Computed values

Within r²SCAN+rVV10, amorphous Zr84Sc16 oxide (remark: a learned potential made the glass) is found to have a ρ of 5.315 g cm⁻³, a modulus of elasticity in tension of 136 GPa, an average cation coordination number of 6.44, a mean bond distance of 2.130 Å and a per-atom formation energy of -3.68 eV per atom.
Within r²SCAN+rVV10, Al₀.₅₆Mg₀.₂₉Sr₀.₁₅O₀.₆₄N₀.₄₃ glass (remark: a learned potential made the glass) is found to have a ρ of 3.301 g cm⁻³, a modulus of elasticity in tension of 138 GPa, an average cation coordination number of 4.52, a mean bond distance of 2.078 Å and a per-atom formation energy of -2.31 eV per atom.
Within r²SCAN+rVV10, amorphous Hf50Lu39Si11 oxynitride with 47% N (remark: a learned potential made the glass) is found to have a ρ of 9.148 g cm⁻³, a modulus of elasticity in tension of 146 GPa, an average cation coordination number of 5.60, a mean bond distance of 2.157 Å and a per-atom formation energy of -2.68 eV per atom.
Within r²SCAN+rVV10, (SiO₂)₀.₅₀₉(Al₂O₃)₀.₁₃₉(ZrO₂)₀.₂₇₉(B₂O₃)₀.₀₇₃ glass (remark: a learned potential made the glass) is found to have a ρ of 3.006 g cm⁻³, a modulus of elasticity in tension of 77.6 GPa, an average cation coordination number of 4.38, a mean bond distance of 1.789 Å and a per-atom formation energy of -3.08 eV per atom.
Within r²SCAN+rVV10, (SnO₂)₀.₇₁₉(SiO₂)₀.₂₄(In₂O₃)₀.₀₄₂ glass (remark: a learned potential made the glass) is found to have a ρ of 5.479 g cm⁻³, a modulus of elasticity in tension of 91.7 GPa, an average cation coordination number of 5.33, a mean bond distance of 1.991 Å and a per-atom formation energy of -1.98 eV per atom.
Within r²SCAN+rVV10, amorphous Sn56In27Si12Hf5 oxide (remark: a learned potential made the glass) is found to have a ρ of 6.361 g cm⁻³, a modulus of elasticity in tension of 113 GPa, an average cation coordination number of 5.63, a mean bond distance of 2.058 Å and a per-atom formation energy of -1.99 eV per atom.
Within r²SCAN+rVV10, (ZrO₂)₀.₉₆₉(Al₂O₃)₀.₀₃₁ glass (remark: a learned potential made the glass) is found to have a ρ of 5.402 g cm⁻³, a modulus of elasticity in tension of 143 GPa, an average cation coordination number of 6.47, a mean bond distance of 2.120 Å and a per-atom formation energy of -3.64 eV per atom.
amorphous Fe88B6P6 was studied in r2SCAN (remark: a learned potential made the glass), where its ρ equals 7.361 g cm⁻³, its average CN equals 12.4, its mean bond distance equals 2.555 Å and its per-atom formation energy equals 0.0402 eV per atom.
(TiO₂)₀.₄₅₃(PbO)₀.₃₆₈(HfO₂)₀.₁₂₆(Nb₂O₅)₀.₀₅₃ glass was studied in r²SCAN+rVV10 (remark: a learned potential made the glass), where its ρ equals 6.432 g cm⁻³, its modulus of elasticity in tension equals 66.3 GPa, its average cation coordination number equals 5.67, its mean bond distance equals 2.174 Å and its per-atom formation energy equals -2.79 eV per atom.
glassy Ni₅₀Al₂₃Y₂₂Ta₅ (at.%) was studied in r2SCAN (remark: a learned potential made the glass), where its ρ equals 6.673 g cm⁻³, its average CN equals 11.7, its mean bond distance equals 2.796 Å and its per-atom formation energy equals -0.390 eV per atom.
(ZrO₂)₀.₅₈₈(HfO₂)₀.₂₈₂(La₂O₃)₀.₁₃ glass was studied in r²SCAN+rVV10 (remark: a learned potential made the glass), where its ρ equals 6.606 g cm⁻³, its modulus of elasticity in tension equals 127 GPa, its average cation coordination number equals 6.62, its mean bond distance equals 2.226 Å and its per-atom formation energy equals -3.72 eV per atom.
Ge₄₀Se₄₂S₁₈ glass (at.%) was studied in a learned potential, where its ρ equals 4.046 g cm⁻³, its number density of atoms equals 35.84 atoms/nm³ and its mean coordination number (MCN) equals 2.792.
Within r²SCAN+rVV10, amorphous Al75Ba15Hf10 oxide (remark: a learned potential made the glass) is found to have a ρ of 4.241 g cm⁻³, a modulus of elasticity in tension of 103 GPa, an average cation coordination number of 5.03, a mean bond distance of 2.078 Å and a per-atom formation energy of -3.30 eV per atom.
Within r²SCAN+rVV10, Ge₁₂Te₄₄Se₄₄ glass (at.%) (remark: a learned potential made the glass) is found to have a ρ of 4.959 g cm⁻³, a modulus of elasticity in tension of 16.8 GPa, an average CN of 2.36, a mean bond distance of 2.567 Å and a per-atom formation energy of 0.000603 eV per atom.
Within r²SCAN+rVV10, Zr₀.₃₈Al₀.₃₇Y₀.₂₅O₁.₁₃N₀.₃₈ glass (remark: a learned potential made the glass) is found to have a ρ of 4.696 g cm⁻³, a modulus of elasticity in tension of 138 GPa, an average cation coordination number of 5.45, a mean bond distance of 2.103 Å and a per-atom formation energy of -3.02 eV per atom.
amorphous Ge13Se69Te18 was studied in r²SCAN+rVV10 (remark: a learned potential made the glass), where its ρ equals 4.557 g cm⁻³, its modulus of elasticity in tension equals 13.7 GPa, its average CN equals 2.29, its mean bond distance equals 2.447 Å and its per-atom formation energy equals -0.0239 eV per atom.
amorphous In60Zn32Al8 oxide was studied in r²SCAN+rVV10 (remark: a learned potential made the glass), where its ρ equals 6.221 g cm⁻³, its modulus of elasticity in tension equals 101 GPa, its average cation coordination number equals 5.05, its mean bond distance equals 2.087 Å and its per-atom formation energy equals -1.82 eV per atom.
(Ta₂O₅)₀.₂₅(HfO₂)₀.₄₃₇(MgO)₀.₃₁₂ glass was studied in r²SCAN+rVV10 (remark: a learned potential made the glass), where its ρ equals 7.653 g cm⁻³, its modulus of elasticity in tension equals 127 GPa, its average cation coordination number equals 5.78, its mean bond distance equals 2.031 Å and its per-atom formation energy equals -3.27 eV per atom.
Within r2SCAN, amorphous Mo57Ta25Co18 (remark: a learned potential made the glass) is found to have a ρ of 11.73 g cm⁻³, an average CN of 12.8, a mean bond distance of 2.851 Å and a per-atom formation energy of 0.216 eV per atom.
Ag₂₁Ge₃₆Sb₁₂Te₃₁ glass (at.%) was studied in r²SCAN+rVV10 (remark: a learned potential made the glass), where its ρ equals 6.341 g cm⁻³, its modulus of elasticity in tension equals 39.2 GPa, its average CN equals 4.22, its mean bond distance equals 2.748 Å and its per-atom formation energy equals 0.0934 eV per atom.
Within r²SCAN+rVV10, (Ta₂O₅)₀.₃₆(Al₂O₃)₀.₂₄(ZrO₂)₀.₄ glass (remark: a learned potential made the glass) is found to have a ρ of 6.038 g cm⁻³, a modulus of elasticity in tension of 110 GPa, an average cation coordination number of 5.49, a mean bond distance of 1.971 Å and a per-atom formation energy of -3.21 eV per atom.
Within r²SCAN+rVV10, Hf₀.₄₇Sr₀.₃₃Al₀.₁Si₀.₁O₀.₉₉N₀.₄₂ glass (remark: a learned potential made the glass) is found to have a ρ of 6.574 g cm⁻³, a modulus of elasticity in tension of 95.1 GPa, an average cation coordination number of 5.48, a mean bond distance of 2.234 Å and a per-atom formation energy of -2.84 eV per atom.
(SiO₂)₀.₈₂₄(Al₂O₃)₀.₁₄₁(La₂O₃)₀.₀₃₅ glass was studied in a learned potential, where its ρ equals 2.562 g cm⁻³, its number density of atoms equals 68.65 atoms/nm³ and its average cation coordination number equals 4.208.
Hf₀.₅₅Si₀.₂₅Al₀.₂O₁.₂N₀.₄₇ glass was studied in r²SCAN+rVV10 (remark: a learned potential made the glass), where its ρ equals 7.070 g cm⁻³, its modulus of elasticity in tension equals 151 GPa, its average cation coordination number equals 5.28, its mean bond distance equals 1.997 Å and its per-atom formation energy equals -2.83 eV per atom.